When an O atom (neighbours Ga at 1.84 Å (which has 4 O), Zn at 1.85 Å (3 O), Zn at 1.90 Å (3 O); 2.82 Å from the defect) at an O vacancy (charge 0; the missing O was bonded to 1 In and 3 Zn; nearest metals Zn at 1.8 Å, In at 1.9 Å, Zn at 2.3 Å and Zn at 2.7 Å) in amorphous InGaZnO4 of low density (5.24 g/cm³) is calculated with r²SCAN (remark: not checked against measurements; a learned potential made the glass; with the core hole its sign may differ), the initial-state O 1s binding-energy shift (relative to its element's mean in the defect-free film) is 0.25 eV and the initial-state O 1s binding-energy shift (relative to the same atom without the defect) is 0.74 eV.

We ran r²SCAN+rVV10 on the reaction O-TaCl4* + H2O → O-TaCl3(OH)* + HCl (co-reactant's ligand exchange; following O-H* + TaCl5 → O-TaCl4* + HCl; the grafted Ta is bonded to one O and one OH of the surface) on OH-terminated α-cristobalite SiO2(101), 4.9 single SiOH/nm² (periodic surface cell, 1.63 nm²) and found that its length of the new Ta-O bond in the product is 1.83 Å and its length of the new H-O bond in the product is 0.96 Å.